First-principles data

1. YHfN2 (R-3m), interstitial He (He(i)): DFT-r2SCAN He binding energy (one added atom) -3.10 eV, ΔV_rel(He_i) 4.5 Å³, change in total magnetic moment of the cell on adding one He atom 0.00 Bohr magnetons
2. Zr4MoC5 (R-3m), interstitial He (He(i)): DFT-r2SCAN He binding energy (one added atom) -3.98 eV, ΔV_rel(He_i) 12.1 Å³, change in total magnetic moment of the cell on adding one He atom 0.00 Bohr magnetons
3. Ti5P3 (Pnma), interstitial He (He(i)): DFT-r2SCAN He binding energy (one added atom) -3.11 eV, ΔV_rel(He_i) 7.2 Å³, change in total magnetic moment of the cell on adding one He atom 0.00 Bohr magnetons
4. Nb3SiC (Cmcm), interstitial He (He(i)): DFT-r2SCAN He binding energy (one added atom) -4.09 eV, ΔV_rel(He_i) 5.0 Å³, change in total magnetic moment of the cell on adding one He atom 0.00 Bohr magnetons